DFT results

* Li$_4$H$_3$ [R3m]: rev-vdW-DF2 calculated electronic band gap 0.00 eV
* CsBr$_4$Cl [P2$_1$/m]: r2SCAN+rVV10 calculated electronic band gap 2.28 eV
* Bi$_2$SnI$_2$ [R$\bar{3}$m]: HSE06 hybrid DFT calculated electronic band gap 0.11 eV
* CdGa$_2$SiN$_4$ [I$\bar{4}$2m]: HSE06 hybrid DFT calculated electronic band gap 2.83 eV
* ZrNiGa [P$\bar{6}$2m]: r2SCAN meta-GGA calculated electronic band gap 0.00 eV
* InGa$_3$Se$_6$ [P1]: GW (G0W0 from r2SCAN) calculated electronic band gap 2.14 eV
* YGaS$_3$ [R3m]: r2SCAN+rVV10 calculated electronic band gap 1.20 eV
* LiGaGe2O6 [R3]: HSE06 hybrid DFT calculated electronic band gap 5.01 eV
* rock-salt strontium oxide [Fm$\bar{3}$m]: DD-r2SCANH with spin-orbit coupling calculated electronic band gap 6.11 eV; vs measured: band gap 5.8 eV
* PbPoF6 [R-3]: r2SCAN+rVV10 calculated electronic band gap 3.97 eV
* LiGeBr$_3$ [R$\bar{3}$]: DD-r2SCANH with spin-orbit coupling calculated electronic band gap 4.32 eV
* Ca2ScSbO6 [R3]: G0W0 with spin-orbit coupling calculated electronic band gap 6.67 eV